Computed values

r2SCAN+rVV10 gives the band of the skeletal bend at C bonded to three C and Ru (mixed with the symmetric Ru-C stretch of C bonded to three C and Ru; C-C stretch of CH3 bonded to C; the 2nd highest in wavenumber of 4 such; one mode per cell) at the reacting site after the step O-H* + Ru(EtCp)(dmpd) → O-Ru(dmpd)* + EtCpH (dmpd = 2,4-dimethylpentadienyl) on OH-terminated α-cristobalite SiO2(101) with 4.9 single Si-OH groups per nm² (1.6 nm² cell) (remark: such values missed their lab check in r2SCAN+rVV10; the product may have lower forms) a harmonic wavenumber of 616 cm-1 and a harmonic wavenumber with D in place of H of 551 cm-1.
rev-vdW-DF2 predicts that the band of the symmetric Si-C stretch of CH3 bonded to Mo and Si (one mode per cell) at the reacting site after the step SiHMe3 → SiMe3* + H* on pristine Mo(110) (1.1 nm² cell) (remark: such values missed their lab check in r2SCAN+rVV10; the product may have lower forms) has a harmonic wavenumber of 573 cm-1.
DFT-PBEsol predicts that the band of the bend of SiH bonded to three Si (4 modes per cell) beside the reacting site before the step SiH2Cl2(g) → SiHCl2* + H* (at two neighbouring top atoms (bare Si and bare Si)) on H/Si(111) (H-capped everywhere but the reacting site) (1.2 nm² cell) has a harmonic wavenumber (intensity-weighted mean) of 591 cm-1.